First-principles data

Task: estimate the HSE06 hybrid DFT result for the (010) surface of GaAl2PSb2 (Cm) (10.5 Å film).
Answer: electron affinity 4.15 eV

Q: What does DFT (PBEsol) give for a (11$\bar{2}$0)-oriented surface of Al$_{3}$As$_{4}$Ga$_{2}$P (R3m, rhombohedral) (6.0-Å-thick slab)?
A: The electron affinity is 5.07 eV.

Task: estimate the r2SCAN+rVV10 result for a (11$\bar{2}$0)-oriented surface of F$_{6}$MoZn (R$\bar{3}$, rhombohedral) (5.2-Å-thick slab).
Answer: electron affinity 4.42 eV

Task: estimate the vdW-DF2 result for a (001) thin film of Lu$_{2}$O$_{5}$Zr (film thickness ~11 Å, plane indexed on the ordered lattice, Sc replacing the outermost Lu atoms).
Answer: electron affinity 2.09 eV

Q: What does optB88-vdW give for a freestanding sheet of Ca$_{2}$I$_{6}$Mn (R$\bar{3}$, rhombohedral) (number of layers: 2)?
A: The electron affinity is 4.23 eV.

Q: What does TASK give for a (1 0 0)-oriented surface of Ga$_{5}$InN$_{6}$ (C2, monoclinic) (9.7-Å-thick slab)?
A: The electron affinity is 3.58 eV.

Task: estimate the HSE06 hybrid DFT result for a (0 1 0)-oriented surface of Al$_{2}$Ga$_{3}$N$_{2}$Sb$_{3}$ (Cm, monoclinic) (5.7-Å-thick slab).
Answer: electron affinity 4.17 eV

Task: estimate the HSE06 hybrid DFT result for the (100) surface of KAlTi2O6 (C2/c) (8.4 Å film).
Answer: electron affinity 3.19 eV

Q: What does vdW-DF-cx give for a (1 0 0)-oriented surface of PbS$_{2}$Sn (Pmmn, orthorhombic) (8.2-Å-thick slab)?
A: The electron affinity is 3.58 eV.

Q: What does HSE06 hybrid DFT give for a (0 1 0)-oriented surface of F$_{5}$Rb$_{2}$Ti (Immm, orthorhombic) (6.3-Å-thick slab)?
A: The electron affinity is 2.14 eV.

Task: estimate the AM05 result for a (0001) thin film of Li$_{2}$NiO$_{2}$ (thickness ≈ 10 Å).
Answer: electron affinity 1.10 eV

Task: estimate the r2SCAN meta-GGA result for a (0 1 0)-oriented surface of MoN$_{4}$Sc$_{3}$ (P2/c, monoclinic) (12.4-Å-thick slab).
Answer: electron affinity 1.99 eV

Q: What does TASK give for the (100) surface of LaTl5Te4 (C2/m) (9.9 Å film)?
A: The electron affinity is 1.50 eV.

Q: What does EV93 give for a (1 0 0)-oriented surface of Cd$_{4}$Se$_{5}$Sn (I4/mmm, tetragonal) (4.0-Å-thick slab)?
A: The electron affinity is 3.42 eV.

Task: estimate the BLYP+D3 result for the (11-20) surface of Cd4S3Te (R3m) (10.6 Å film).
Answer: electron affinity 3.71 eV

Q: What does BEEF-vdW give for a (0 1 0)-oriented surface of ordered CdS$_{0.75}$Se$_{0.25}$ (C2/m, monoclinic) (7.7-Å-thick slab)?
A: The electron affinity is 5.12 eV.

Task: estimate the r2SCAN meta-GGA result for a (1 0 0)-oriented surface of K$_{3}$NiO$_{2}$ (P4$_{2}$/mnm, tetragonal) (12.0-Å-thick slab).
Answer: electron affinity 1.93 eV

Q: What does HSE06 hybrid DFT give for a (0 0 1)-oriented surface of ordered KTe$_{0.5}$Se$_{1.5}$ (P2$_{1}$/c, monoclinic) (12.5-Å-thick slab)?
A: The electron affinity is 3.07 eV.

Q: What does DFT-LDA give for a (1 0 0)-oriented surface of BaO$_{2}$Zn (Pna2$_{1}$, orthorhombic) (15.8-Å-thick slab)?
A: The electron affinity is 1.30 eV.

Q: What does r2SCAN meta-GGA give for the (10-10) surface of Li3LaAs2 (P-3m1) (7.5 Å film)?
A: The electron affinity is 2.99 eV.

Task: estimate the HSE06 hybrid DFT result for a (1 0 0)-oriented surface of ordered In$_{0.2}$Ga$_{0.8}$Sb (I$\bar{4}$, tetragonal) (9.8-Å-thick slab).
Answer: electron affinity 3.82 eV

Q: What does r2SCAN meta-GGA give for a (11$\bar{2}$0)-oriented surface of AlAs$_{2}$B$_{3}$P$_{2}$ (P3m1, trigonal) (6.7-Å-thick slab)?
A: The electron affinity is 4.27 eV.

Task: estimate the r2SCAN meta-GGA result for a (0 1 0)-oriented surface of ordered Sc$_{0.8}$Ga$_{0.2}$N (Immm, orthorhombic) (8.9-Å-thick slab).
Answer: electron affinity 3.00 eV

Q: What does optPBE-vdW give for a (11$\bar{2}$0) thin film of F$_{6}$IrK (film thickness ~8 Å, plane indexed on the ordered lattice, Br replacing the outermost F atoms)?
A: The electron affinity is 5.78 eV.

Task: estimate the HISS result for P$_\text{As}$ in a sheet of AsGeSe (substituted fraction x = 1/12).
Answer: electron affinity 3.84 eV

Task: estimate the rVV10 result for a freestanding sheet of Hf$_{4}$PtS$_{10}$ (C2/m, monoclinic) (1L).
Answer: electron affinity 5.21 eV

Q: What does HSE06 hybrid DFT give for Hf$_\text{Ti}^{×}$ in a sheet of Hf$_{2}$Se$_{6}$Ti (36-atom supercell)?
A: The electron affinity is 4.99 eV.

Task: estimate the rev-vdW-DF2 result for a freestanding sheet of Hf$_{2}$Se$_{8}$TiZr (P2, monoclinic) (1L).
Answer: electron affinity 5.41 eV

Q: What does r2SCAN meta-GGA give for a (1 1 0)-oriented surface of CO$_{3}$Sr (Ama2, orthorhombic) (8.0-Å-thick slab)?
A: The electron affinity is 1.12 eV.

Task: estimate the r2SCAN meta-GGA result for the (100) surface of MgSbSe2I (C2/m) (13.2 Å film).
Answer: electron affinity 4.52 eV

Task: estimate the WC result for a (11$\bar{2}$0)-oriented surface of La$_{2}$O$_{6}$PtZn (R$\bar{3}$, rhombohedral) (5.7-Å-thick slab).
Answer: electron affinity 4.74 eV

Task: estimate the N12-SX result for the (100) surface of Mg2C3 (C2/m) (14.0 Å film).
Answer: electron affinity 2.60 eV